Computed values

We ran r2SCAN+D3(BJ)-ATM on a sheet of CuC4N2H4Cl2 [C2/m] (1 layer) and found that its VBM depth below vacuum is 5.87 eV.
When an isolated sheet of PtSe₆Sn₂ [P-31m] (layer count 4) is calculated with optB88-vdW, the VBM depth below vacuum is 5.83 eV.
When the (11-20) NaS₂Tb surface [R-3m] (film thickness 4.0 Å) is calculated with PBEsol+SOC, the VBM depth below vacuum is 4.19 eV.
When the (0 1 0) Ag₂SeSiTe₂ surface [Cmc2₁] (film thickness 7.4 Å) is calculated with r²SCAN, the VBM depth below vacuum is 5.40 eV.
When the (0 1 0) Al₃As₅GaIn surface [Cm] (film thickness 8.1 Å) is calculated with PBEsol, the VBM depth below vacuum is 5.23 eV.
We ran HSE06 on a thin (11-20)-oriented layer of CMgN₂ (approximately 8 Å thick, with Cd on the outermost Mg sites) and found that its VBM depth below vacuum is 5.62 eV.
When the (1 1 0) Ga₂O₇Si₂ surface [C2/m] (film thickness 4.8 Å) is calculated with HSE06, the VBM depth below vacuum is 8.96 eV.
We ran HSE12s on the (100) surface of CoPS [Pca21] (10.7 Å film) and found that its VBM depth below vacuum is 5.72 eV.
We ran TASK on the (100) surface of LiSbS [P21/m] (8.8 Å film) and found that its VBM depth below vacuum is 4.61 eV.
When the (11-20) CdMgSe₃Zn surface [P3m1] (film thickness 6.2 Å) is calculated with r²SCAN, the VBM depth below vacuum is 6.00 eV.
We ran r2SCAN+D3(BJ) on the (010) surface of SrYAuSe3 [P21/m] (6.1 Å film) and found that its VBM depth below vacuum is 4.58 eV.
We ran HSE06 on the (1 0 0) N₂OZr₂ surface [C2/m] (film thickness 9.5 Å) and found that its VBM depth below vacuum is 4.85 eV.
When the (1 1 0) SiSr₂ surface [Pnma] (film thickness 8.6 Å) is calculated with PBEsol, the VBM depth below vacuum is 2.52 eV.
We ran HSE06 on a neutral Al-on-Ga antisite defect in a sheet of AlGaSe₃ (60 atoms per supercell) and found that its VBM depth below vacuum is 6.77 eV.
We ran HSE06 on the (1 0 0) Li₂MnO₆Te surface [C2] (film thickness 9.5 Å) and found that its VBM depth below vacuum is 8.04 eV.
We ran PBEsol on the (10-10) BaNb₂O₈Zr surface [P-3m1] (film thickness 5.1 Å) and found that its VBM depth below vacuum is 6.34 eV.